When 4Hb-TaS2 ((0001) in-plane biaxial strain of +1.5%) is calculated with HSE06+D3(BJ) (remark: doubtful: the cells may be in different spin or electronic states, so their differences needn't come from the stated change), the density of states N(E) averaged over approximately E_F ± 0.4 eV is 0.423 states/eV per atom.
When FeRhPd2 (space group P4/mmm) (spins up-up-down) is calculated with DFT (LDA), the density of states N(E) averaged over approximately E_F ± 0.4 eV is 1.142 states/eV per atom, the spin polarization around the Fermi energy is -1.35 % and the largest local spin magnetic moment μ_spin is 3.105 μ_B.
When NbV2O6 (space group P42/mnm) (on the lattice of NbMo2O6) is calculated with DFT-r2SCAN, the density of states N(E) averaged over approximately E_F ± 0.4 eV is 0.299 states/eV per atom, the spin polarization around the Fermi energy is 99.86 % and the largest local spin magnetic moment μ_spin is 1.455 μ_B.
When Th3P4-type La3Te4 (+2% [110] uniaxial strain) is calculated with DFT-r2SCAN, the density of states N(E) averaged over approximately E_F ± 0.4 eV is 0.785 states/eV per atom, the total energy per atom referenced to zero strain is 2.132 meV/atom and the applied uniaxial stress (σ > 0 for tension) is 0.898 GPa.
We ran AM05 on AlNi12P3 (space group P4/mmm) ((100) in-plane biaxial strain of +1.6%) and found that its density of states N(E) averaged over approximately E_F ± 0.4 eV is 0.764 states/eV per atom.
We ran WC on Ga10NiLa2 (space group I4/mmm) and found that its density of states N(E) averaged over approximately E_F ± 0.4 eV is 0.276 states/eV per atom.
When V2KS2O (space group P4/mmm) is calculated with DFT-r2SCAN, the density of states N(E) averaged over approximately E_F ± 0.4 eV is 0.294 states/eV per atom, the G_VRH is 34.10 GPa, the aggregate Young's modulus Y (VRH) is 86.19 GPa, the largest local spin magnetic moment μ_spin is 1.708 μ_B and the ν_H is 0.264.
We ran DFT-PBEsol on Ni9Hf2Mg (space group P4/mmm) and found that its density of states N(E) averaged over approximately E_F ± 0.4 eV is 0.868 states/eV per atom, its spin polarization around the Fermi energy is -16.60 % and its largest local spin magnetic moment μ_spin is 0.303 μ_B.
When NiSi (space group C2) is calculated with DFT-r2SCAN, the density of states N(E) averaged over approximately E_F ± 0.4 eV is 0.366 states/eV per atom and the energy relative to the Pmmn ordering is 184.8 meV/atom.
When MoCo2Pt (space group I4/mmm) (at 2.5 GPa) is calculated with TPSS, the density of states N(E) averaged over approximately E_F ± 0.4 eV is 1.023 states/eV per atom and the largest local spin magnetic moment μ_spin is 1.205 μ_B.
When Ni5B2 (space group Cmmm) (magnetic ordering: ferromagnetic) is calculated with DFT-r2SCAN, the density of states N(E) averaged over approximately E_F ± 0.4 eV is 0.682 states/eV per atom, the spin polarization around the Fermi energy is -32.58 % and the largest local spin magnetic moment μ_spin is 0.805 μ_B.
We ran optB88-vdW on Al6NiPtTi4 (space group Imm2) and found that its density of states N(E) averaged over approximately E_F ± 0.4 eV is 0.722 states/eV per atom.
When Pd5Ti2Zr (space group I4/mmm) is calculated with DFT-HSE06, the density of states N(E) averaged over approximately E_F ± 0.4 eV is 0.457 states/eV per atom.
We ran DFT-r2SCAN on Hg5SnSe5Te (space group P2/m) (pressure: 3 GPa) and found that its density of states N(E) averaged over approximately E_F ± 0.4 eV is 0.282 states/eV per atom.
We ran DFT (LDA) on Au5Mn2 (space group C2/m) (magnetic ordering: ferromagnetic) and found that its density of states N(E) averaged over approximately E_F ± 0.4 eV is 0.454 states/eV per atom, its spin polarization around the Fermi energy is -32.57 % and its largest local spin magnetic moment μ_spin is 3.692 μ_B.
When VHfSe4 (space group P2_1/m) (spin-restricted) is calculated with MVS, the density of states N(E) averaged over approximately E_F ± 0.4 eV is 0.557 states/eV per atom.